{"formula": "VTaNbC3", "sg": "P3m1", "xc": "DFT-r2SCAN", "a [Å]": 3.103, "unit cell dimension c [Å]": 15.06}
{"formula": "Ga3Al4N7 (gallium aluminum nitride)", "sg": "C2/m", "case": "Hg replacing Al (site 2 of 2), 1 in 16", "xc": "DFT-r2SCAN", "a [Å]": 9.319, "lattice parameter b [Å]": 4.149, "unit cell dimension c [Å]": 6.550, "doped-site bond distance d_avg, averaged over the 6 nearest neighbours [Å]": 2.246, "relative change in mean atomic volume [%]": 2.512}
{"formula": "Ba2Br2HgO2", "sg": "C2/m", "case": "S replacing Br, 1 in 8", "xc": "DFT-HSE06", "a [Å]": 12.22, "lattice parameter b [Å]": 4.292, "unit cell dimension c [Å]": 8.361, "doped-site bond distance d_avg, averaged over the 18 nearest neighbours [Å]": 3.886, "relative change in mean atomic volume [%]": -0.147}
{"formula": "Cd4HgZn2S7", "sg": "Cm", "case": "Sb substituting for S (site 3 of 7), 1 in 21", "xc": "DFT-r2SCAN", "a [Å]": 13.43, "lattice parameter b [Å]": 4.083, "unit cell dimension c [Å]": 12.35, "doped-site bond distance d_avg, averaged over the 4 nearest neighbours [Å]": 2.695, "relative change in mean atomic volume [%]": 1.748}
{"formula": "Na2ScCrO4 (sodium scandium chromium oxide)", "sg": "P2/m", "case": "Co replacing Cr, 1 in 4", "xc": "DFT-r2SCAN", "a [Å]": 5.291, "lattice parameter b [Å]": 3.075, "unit cell dimension c [Å]": 5.652, "doped-site bond distance d_avg, averaged over the 6 nearest neighbours [Å]": 2.066, "relative change in mean atomic volume [%]": 0.227}
{"formula": "KLaFe2O6 (potassium lanthanum iron oxide)", "sg": "P4/mmm", "case": "Zn replacing Fe, 1 in 8", "xc": "DFT-r2SCAN", "a [Å]": 3.840, "unit cell dimension c [Å]": 7.674, "doped-site bond distance d_avg, averaged over the 6 nearest neighbours [Å]": 2.053, "relative change in mean atomic volume [%]": 0.072}
{"formula": "BaCuBi intermetallic", "sg": "P-6m2", "xc": "DFT-r2SCAN", "a [Å]": 4.681, "unit cell dimension c [Å]": 4.891}
{"formula": "ordered Ga0.2Al0.8N", "sg": "Immm", "xc": "DFT-HSE06", "a [Å]": 2.877, "lattice parameter b [Å]": 4.070, "unit cell dimension c [Å]": 14.40, "density [g/cc]": 4.878, "mean NN distance [Å]": 2.018, "mean Ga–neighbor distance (6 nearest neighbors) [Å]": 2.064}
{"formula": "Ba2Ru7O18", "sg": "P-1", "case": "Sn substituting for Ru (site 4 of 4), 1 in 7", "xc": "DFT-r2SCAN", "remark": "doubtful", "a [Å]": 6.851, "lattice parameter b [Å]": 7.189, "unit cell dimension c [Å]": 7.571, "doped-site bond distance d_avg, averaged over the 6 nearest neighbours [Å]": 2.064, "relative change in mean atomic volume [%]": 2.304}
{"formula": "Ba5Bi2O2 (barium bismuth oxide)", "sg": "P4/mmm", "case": "As replacing Bi (12-fold site), 1 in 8", "xc": "DFT-r2SCAN", "a [Å]": 5.377, "unit cell dimension c [Å]": 10.65, "doped-site bond distance d_avg, averaged over the 12 nearest neighbours [Å]": 3.897, "relative change in mean atomic volume [%]": -0.871}
{"formula": "YIr3B2 (yttrium iridium boride)", "sg": "P6/mmm", "xc": "DFT-PBEsol", "a [Å]": 5.415, "unit cell dimension c [Å]": 3.125}
{"formula": "As2Se5", "sg": "Fdd2", "xc": "DFT-PBEsol", "a [Å]": 11.75, "lattice parameter b [Å]": 29.70, "unit cell dimension c [Å]": 5.895}
{"formula": "RuCu3Al6 intermetallic", "sg": "P3m1", "xc": "DFT-r2SCAN", "a [Å]": 4.124, "unit cell dimension c [Å]": 10.09}
{"formula": "SrTi4O8 (strontium titanium oxide)", "sg": "R-3m", "case": "Zr replacing Ti (site 1 of 2), 1 in 8", "xc": "DFT-r2SCAN", "a [Å]": 5.972, "unit cell dimension c [Å]": 18.04, "doped-site bond distance d_avg, averaged over the 6 nearest neighbours [Å]": 2.116, "relative change in mean atomic volume [%]": 2.671}
{"formula": "MgScTiS4 (magnesium scandium titanium sulfide)", "sg": "Imma", "xc": "DFT-r2SCAN", "a [Å]": 7.376, "lattice parameter b [Å]": 7.490, "unit cell dimension c [Å]": 10.53}
{"formula": "Sr2NiZn3Ga4 intermetallic", "sg": "C222", "case": "Pb replacing Ga (site 1 of 3), 1 in 12", "xc": "DFT-r2SCAN", "a [Å]": 6.143, "lattice parameter b [Å]": 6.149, "unit cell dimension c [Å]": 10.59, "doped-site bond distance d_avg, averaged over the 4 nearest neighbours [Å]": 2.787, "relative change in mean atomic volume [%]": 2.309}